{"formula": "MoSi2(10-11) surface reaction CH3CCH* → CH3CC* + H* (hexagonal crystal structure, Si-terminated slab)", "xc": "RPBE//rev-vdW-DF2", "remark": "a much lower path may exist", "transition-state energy relative to the adsorbed reactant [eV]": 1.62, "energy of the activated complex relative to the reactant in the gas phase [eV]": -0.09}
{"formula": "the reaction Ir(cod)(Cp)* → Ir(cyclo[CCHCHCHCH])(cod)* + H* on Ir(111)", "case": "cod: 1,5-cyclooctadiene", "xc": "optB88-vdW//rev-vdW-DF2", "remark": "the same calculation in rev-vdW-DF2 missed its lab check; the barrier may be too low, as DFT didn't follow the whole path", "transition-state energy relative to the adsorbed reactant [eV]": 0.01, "energy of the activated complex relative to the reactant in the gas phase [eV]": -1.27}
{"formula": "the reaction CH2CNC* → CH2C* + CN* on Al-terminated RuAl(100)", "xc": "r²SCAN+rVV10//rev-vdW-DF2", "remark": "the same calculation in rev-vdW-DF2 missed its lab check", "transition-state energy relative to the adsorbed reactant [eV]": 1.14}
{"formula": "the reaction cyclo[C(CH2CH3)CH2CH2CHCHCH]* → cyclo[C(CH2CH3)CH2CHCHCHCH]* + H* on Ru(0001)", "xc": "r²SCAN+rVV10//rev-vdW-DF2", "remark": "the same calculation in rev-vdW-DF2 missed its lab check", "transition-state energy relative to the adsorbed reactant [eV]": 0.01, "energy of the activated complex relative to the reactant in the gas phase [eV]": -2.98}
{"formula": "reaction Mo(CH3C(CH2)(CH3)N)* → Mo* + CH3C(CH2)(CH3)N* on Mo/N-terminated β-Mo2N(001)", "xc": "optB88-vdW//rev-vdW-DF2", "remark": "the same calculation in rev-vdW-DF2 missed its lab check; the barrier may be too low, as DFT didn't follow the whole path", "transition-state energy relative to the adsorbed reactant [eV]": 0.96}
{"formula": "elementary step SiI2CH3* + * → CH3* + SiI2* on Mo(110)", "xc": "r²SCAN+rVV10//rev-vdW-DF2", "remark": "the same calculation in rev-vdW-DF2 missed its lab check; a reactant or product has no intact minimum; further bonds break past the saddle", "transition-state energy relative to the adsorbed reactant [eV]": 1.05}
{"formula": "MoOCl3_ads → MoOCl2_ads + Cl_ads on silicon-terminated Mo3Si(110)", "xc": "RPBE//rev-vdW-DF2", "remark": "the top lies below the separated reactants or products", "transition-state energy relative to the adsorbed reactant [eV]": -0.19, "energy of the activated complex relative to the reactant in the gas phase [eV]": -1.38}
{"formula": "dissociation of adsorbed N2O into adsorbed N2 and O on Cu(111)", "xc": "optB88-vdW//rev-vdW-DF2", "remark": "the same calculation in rev-vdW-DF2 missed its lab check; the saddle is mainly another motion than the bond's breaking", "transition-state energy relative to the adsorbed reactant [eV]": 0.26, "energy of the activated complex relative to the reactant in the gas phase [eV]": 0.06}